Simulation summary

B3LYP-D4/C-PCM with no outer waters gives aqueous [Ti(C2H4NO2)(OH)(H2O)3]²⁺ (distorted octahedral, singlet, ligand bound by 1 O on N and 1 carbonyl O, protonated at amide N; ligand, in any protonation state: acetohydroxamate) a bond length from Ti to the ligand's O on N of 1.914 Å, a Ti–O_carbonyl distance to the ligand of 2.036 Å, a length of the Ti–O(H) bond of 1.753 Å, a minimum Ti–O(H2O) bond distance of 2.057 Å and a longest Ti–water bond distance of 2.086 Å.